Task: estimate the HSE06 hybrid DFT result for a (11-20)-oriented ordered Sc0.5Al0.5N surface [No. 160] (6.6 Å thick film).
Answer: calculated energy gap 2.96 eV

Q: What does DFT-LDA give for RbAlHf2SO5 [Pmmm]?
A: The electron effective mass is 0.45 m₀.

Task: estimate the DFT (PBE) result for Sc2InAlN4 [No. 47] (remark: doubtful: the cell and its end members may not have kept one structure).
Answer: Sc3AlN4–In3AlN4 mixing energy (Pmmm endmembers as reference) 16.62 meV/atom

Q: What does SevenNet-l3i5 (machine-learned potential) give for Cd2PCl [No. 160]?
A: The cell volume per atom is 29.6 Å³ per atom.

Q: What does AM05 give for WMoGe2Si2 [No. 99]?
A: The electronic density of states near the Fermi level (within about 0.4 eV) is 0.202 states/eV per atom.

Q: What does rVV10 give for neutral niobium on the tungsten site (site 1 of 3) in NbW3Se8 [No. 25] (supercell size: 24 atoms, reference: pure elements)?
A: The formation energy E_f is -0.94 eV.

Q: What does DFT (PBEsol) give for antimony replacing nickel in Ni4TiSiO8 [No. 216] (1-in-8 replacement)?
A: The mean dopant–neighbour distance over the 6 closest atoms is 2.239 angstrom and the volumetric strain based on volume per atom is 5.908 %.

Q: What does revTPSS give for NaLiZrMoO6 [R3] (remark: doubtful: it includes the strain energy of another functional's geometry)?
A: The Li2ZrMoO6–Na2ZrMoO6 mixing energy (R3 endmembers as reference) is 14.83 meV/atom.

Q: What does TPSS give for a neutral carbon vacancy defect (4-fold site) in NbSiC2 [No. 186] (supercell size: 32 atoms, reference: pure elements) (remark: doubtful: it includes the strain energy of another functional's geometry)?
A: The formation energy E_f is -0.02 eV.

Q: What does SevenNet-0 (machine-learned potential) give for a (110)-oriented L21 VCo2Si surface (6.0 Å thick film)?
A: The specific surface energy is 1.48 J m⁻².

Q: What does DFT (PBE) give for tin replacing germanium in a sheet of GeGaSbTe4 (1-in-4 replacement) (remark: doubtful: it includes the strain energy of another functional's geometry)?
A: The ΔE_sub is -0.35 eV.

Task: estimate the DFT (PBEsol) result for a (11-20)-oriented GaVC2 surface [No. 186] (5.0 Å thick film).
Answer: electron affinity (EA) 4.18 eV